When SnReS$_{4}$ (tin rhenium sulfide) (P3m1) (under 1.5 GPa) is calculated with vdW-DF2, the net moment is 0.14 μB/atom.

When Cs$_{3}$Mn$_{2}$F$_{7}$ (cesium manganese fluoride) (I4/mmm) is calculated with r2SCAN, the net moment is 0.00 μB/atom.

When intermetallic FeCoPd (I4mm) is calculated with LDA, the net moment is 1.56 μB/atom.

We ran PBEsol on NiCu (Pm-3m) and found that its net moment is 0.09 μB/atom.